DFT results

Calculations on the band of the O-H stretch of weakly hydrogen-bonded OH bonded to Si (one mode per cell) at the reacting site before the step O-SiH3* + H2O → O-SiH2(OH)* + H2 (earlier: SiH3(NiPr2) binds at O-H and loses NiPr2 as HNiPr2) on (101) surface of α-cristobalite SiO2 with 4.9 Q³ silanols/nm² (1.6 nm² surface cell) with PBEsol yield a mean length of the stretching bonds of 0.979 Å.